Calculations on an oxygen monovacancy (VO) in cubic yttrium sesquioxide (charge -1, spin 1/2, about C1 symmetry, nucleus: Y with 6 O at 2.25 to 2.34 Å, 3.85 Å from the atom with the most spin) with PBEsol on HSE06 geometries (remark: hardly checked against measurements for such a metal; the orbital term is left out, and may be large; the isotropic part lacks core polarization) yield an isotropic hyperfine constant a of yttrium-89 of -11.6 MHz and an anisotropic ⁸⁹Y hyperfine parameter b (A∥ = a + 2b) of -0.75 MHz.